{"compound": "zincblende magnesium telluride", "method": "r2SCAN+rVV10", "Mg–Te nearest-neighbor distance [Å]": 2.79}
{"compound": "Mg5CdO6(131) surface", "space_group": "C2/m, no. 12", "system": "O-terminated, with Mg5CdO4 beneath", "method": "r²SCAN", "calculated electronic band gap of the surface [eV]": 3.06}
{"compound": "tantalum pentoxide(110) surface", "space_group": "Pbam, no. 55", "system": "O-terminated, with O and Ta beneath", "method": "r²SCAN", "outward shift δz of outer O atoms with respect to mid-slab [Å]": 0.22}
{"compound": "hcp cadmium(10-11) surface", "system": "Cd-terminated, with Cd beneath", "method": "r²SCAN", "direction-averaged surface stress (tensile positive) [N/m]": 1.6}
{"compound": "HfxZr1−xS3 (x = 0.633)", "space_group": "P2_1/m, no. 11", "system": "random mixed crystal", "method": "HSE", "calculated band gap [eV]": 1.96}
{"compound": "Ba4In2Te2Se5", "space_group": "P4/mbm", "system": "Se vacancy, site 2a at 0 0 0", "method": "r2SCAN+rVV10 with HSE06 band edges", "N_unpaired (q = +2)": 0.00, "N_unpaired (q = +1)": 1, "N_unpaired (q = 0)": 0.00}
{"compound": "Sc3NiSi3", "space_group": "C2/m", "system": "(20-1) surface, ending in Sc over ScSi", "method": "r²SCAN", "outward shift δz of outer Sc atoms with respect to mid-slab [Å]": -0.20}
{"compound": "hafnium disulfide(0001) surface", "space_group": "R-3m, no. 166", "system": "S-terminated, with Hf, S and S beneath, from the bulk band edges", "method": "HSE", "electron affinity [eV]": 5.07}
{"compound": "2H-copper aluminum oxide", "system": "carbon replacing oxygen (C_O)", "method": "r2SCAN with HSE06 band edges", "ZPL position for hole capture by a center of charge -1 [eV]": 1.88, "dFC (hole capture, initial charge state -1) [eV]": 0.54, "average phonon energy for hole capture in charge state -1 [meV]": 69, "HR factor S, lower limit (h⁺ capture, charge state -1)": 7.8, "crossing-point barrier for nonradiative multiphonon hole capture by the center in charge state -1 [eV]": 0.83, "peak photon energy emitted if hole capture by the -1 charge state is radiative [eV]": 1.34}
{"compound": "Yb2Pb(11-20) surface", "space_group": "P6_3/mmc, no. 194", "system": "Yb2Pb-terminated, with Yb2Pb beneath", "method": "r²SCAN", "outward shift δz of outer Pb atoms with respect to mid-slab [Å]": 0.04}
{"compound": "Ga2Ge2O7(110) surface", "space_group": "C2/m, no. 12", "system": "terminated by 2 O, with Ga beneath", "method": "r²SCAN", "calculated electronic band gap of the surface [eV]": 2.62}
{"compound": "Mg5SeS4", "space_group": "I4/mmm", "system": "Se vacancy", "method": "HSE", "remark": "further charges may be stable", "(2+/1+) CTL above the VBM [eV]": 1.88, "(2+/1+) CTL below the CBM [eV]": 1.64, "(1+/0) CTL above the VBM [eV]": 2.21, "(1+/0) CTL below the CBM [eV]": 1.30}